Simulation summary

compound  space group  case  theory  result  measured
Ge2SiC  P3m1  (11-20) surface, 7.0 Å film  PBEsol  CBM depth below vacuum 4.33 eV  -
karrooite (MgO5Ti2)  #63  -  HSE06  theoretical minimum vertical band gap 4.477 eV  band gap = 3.4 eV (pseudobrookite)